Calculated properties

DD-r2SCAN predicts that a complex of Ta substituting for Hf and Y substituting for Hf in monoclinic hafnium dioxide (lowest-energy configuration for each charge state) (remark: the supercell may bias an open shell's anisotropy; not checked against measurements) has a lowest principal value of the elastic dipole (positive if it expands the crystal) (charge -1, Fermi level at the valence band top) of 5.3 eV, a middle principal value of the elastic dipole (positive if it expands the crystal) (charge -1, Fermi level at the valence band top) of 6.5 eV and a highest principal value of the elastic dipole (positive if it expands the crystal) (charge -1, Fermi level at the valence band top) of 11.0 eV.
r2SCAN + T-matrix and Boltzmann transport gives Cr substituting for C in zinc-blende silicon carbide (charge state +2, 2 unpaired electrons, off-site Cr resembling a vacancy-interstitial pair, free-carrier scattering neglected, defect concentration 1 × 10²⁰ cm⁻³, 300 K, RTA) (remark: this method missed its lab check on dopants that give free carriers; the defect's scattering is probably a little low; leaves out scattering by the defect's spin or reorientation; may not be converged in the phonon mesh; rough, as a distortion around the defect is nearly unstable; the force constants are rough) a phonon frequency (below which 50% of the heat is carried) of 1.7 THz and a phonon mean free path (below which 50% of the heat is carried) of 2700 nm.
ωB97M-V/SMD//B3LYP-D4 predicts that the aqueous oxidation of the Si-H bond of SiH-H on an edge of a ten-atom cage cut from silicon and capped with H, as on a (100) face (a cluster model of silicon) by H2O2 with HCl (3 further explicit waters, etchant at 1 mol/L, its parts already together, one-step oxidation) (remark: this method missed its lab check; probably too high, as this functional overestimates saddles with a long O-O bond) has a Gibbs energy of the transition state relative to the separated reactants (Si-O forms, H-O forms, Si-H breaks, O-O breaks and H transfer, 25 °C) of 140.4 kJ/mol.
transition-state theory on r2SCAN+rVV10 gives the reaction Ga-O + H2 → Ga-H + H-O of one molecule with one Ga-O bond in Ga2O3 in non-crystalline form (one 1.78 Å bond screened for low saddle-point and product energies, nearest neighbours 4 O for the attacked Ga and 2 Ga for the leaving O, whose bond angle is 140°) (remark: not checked against measurements; a learned potential made the glass; the search is unsure in glasses with a metal; reducing the cations instead may be far more favourable; the attacked bond doesn't fully break; no tunnelling or back reaction) a log10 of the rate constant in s⁻¹ (once the molecule is beside the bond, 400 °C) of 10.5, a log10 of the rate per bond in s⁻¹ (in equilibrium with the gas at 1 bar, 400 °C) of 1.8, a log10 of the rate constant in s⁻¹ (once the molecule is beside the bond, 900 °C) of 11.3 and a log10 of the rate per bond in s⁻¹ (in equilibrium with the gas at 1 bar, 900 °C) of 3.8.
r2SCAN ΔSCF on r2SCAN+rVV10 geometries predicts that an N atom (bonded to N and O) of intact adsorbed N2O on bare (0001) β-Si3N4 (coverage = 0.67/nm2) (remark: its lab check passed, but had no case like this; the surface is metastable, as it has a lower form; less sure, as electrons probably drifted into a level that the hole pulls down) has a core-level N 1s binding energy (from the vacuum level of the adsorbate-free surface, calibrated to one measured line) of 406.57 eV, a core-level N 1s binding-energy shift (relative to the substrate's own line) of 3.93 eV and a final-state (screening) part of the N 1s shift (relative to the substrate's own line) of -0.26 eV.
r2SCAN ΔSCF gives an O atom (of a hydroxyl; neighbours Zn at 2.02 Å (which has 4 O), In at 2.31 Å (6 O), In at 2.33 Å (6 O); H at 0.968 Å; 0.97 Å from the defect) at an O vacancy holding two H (charge +2; as one H on metal and a hydroxyl; the missing O was bonded to 2 Ga and 1 Zn; nearest metals Ga at 1.8 Å, Zn at 1.9 Å, Ga at 2.8 Å, Ga at 3.2 Å and In at 3.5 Å) in amorphous InGaZnO_x (In/Ga/Zn molar ratio 10/1/1) (remark: a learned potential made the glass; without the cell's charged background, about 0.2 eV higher per unit of positive charge) a core-level O 1s binding-energy shift (relative to its element's mean in the defect-free film) of 1.84 eV.
r2SCAN gives polar orthorhombic (Pca21) Hf0.5Zr0.5O2 with Sr on 3.12% of the cation sites, compensating vacancies on 1.56% of the O sites and uncompensated vacancies on 1.56% of the O sites (stress-free, one quasi-random Zr16Hf15SrO62 cell, single domain, axis 1 the long one and 3 along the polarization as counted from fluorite) (remark: not checked against measurements) a piezoelectric constant e33 of -0.90 C/m², a piezoelectric constant e31 of -1.05 C/m², a piezoelectric constant e32 of -1.20 C/m², a piezoelectric constant e15 of 0.03 C/m² and a piezoelectric constant e24 of 0.77 C/m².
rev-vdW-DF2 predicts that the transition state for diffusion of O into the Ru/Si-terminated CsCl-type RuSi(110) surface (weakest-bound O_ads of 7 per cell (9.6 atoms nm⁻²), between its minimum-energy sites on the surface and in the first 2.15 Å below, coadsorbates staying on the surface) (remark: the layer reconstructs the surface, and other reconstructions may be lower; a whole plane shifted sideways, so it may depend on the slab's size; the saddle leads to a state with another adatom moved) has a largest displacement of a host atom (in the cell, from all its O atoms together) of 1.73 Å and a strain energy of the host lattice (in the cell, from all its O atoms together) of 6.22 eV.
r2SCAN gives a Zn atom (bonded to 5 O; 3.72 Å from the defect) at an O vacancy (charge +2; the missing O was bonded to 4 In; nearest metals In at 2.3 Å, In at 2.7 Å, In at 2.7 Å, In at 2.8 Å and In at 3.4 Å) in amorphous indium zinc oxide with an atomic In:Zn ratio of 5:1 (remark: such values missed their lab check; a learned potential made the glass) a quadrupole coupling C_Q of ⁶⁷Zn of 12.3 MHz and a field-gradient asymmetry η of 0.84.
r2SCAN+rVV10 predicts that the band of the O-H stretch of weakly hydrogen-bonded OH bonded to three In (one mode per cell) at the reacting site after the step O-H* + HfCl4 → O-HfCl3* + HCl on hydroxylated cubic bixbyite In2O3(111) at a bridging OH coverage of 3.4 per nm² (in-plane cell area of 1.8 nm²) (remark: not checked against measurements; the product may have lower forms) has an infrared intensity (per cell, field normal to the surface) of 87 km/mol.
transition-state theory on r2SCAN+rVV10 gives the reaction Sn-O + H2O → Sn-OH + H-O of one molecule with one Sn-O bond in ZnSnO3 in non-crystalline form (one 2.02 Å bond, chosen for its low-lying saddle point, between the attacked Sn (bonded to 5 O) and the leaving O (bonded to 1 Zn and 2 Sn, at 117° and 141° to the bond)) (remark: not checked against measurements; a learned potential made the glass; other bonds change too; may be several orders of magnitude too high; the search is unsure in glasses with a metal; includes the molecule's move from another atom, where it may react more easily; rough, as the saddle's unstable mode wasn't resolved; no tunnelling or back reaction) a log10 of the rate constant in s⁻¹ (once the molecule is beside the bond, 25 °C) of 5.8.
r2SCAN predicts that Al substituting for Zn in B4 zinc(II) oxide (charge +1, C3v symmetry, local vibrational mode: the 5th highest of 5, in a phonon gap) has a share of the mode's kinetic energy (on the defect's Al) of 0.28, a share of the mode's kinetic energy (on an O 1.79 Å from the defect's Al, the highest in share of 4 such) of 0.14, a share of the mode's kinetic energy (on an O 1.79 Å from the defect's Al, the 2nd highest in share of 4 such) of 0.08, a share of the mode's kinetic energy (on an O 1.79 Å from the defect's Al, the 3rd highest in share of 4 such) of 0.07, a share of the mode's kinetic energy (on a nearby Zn) of 0.07 and a share of the mode's kinetic energy (on an O 1.79 Å from the defect's Al, the 4th highest in share of 4 such) of 0.06.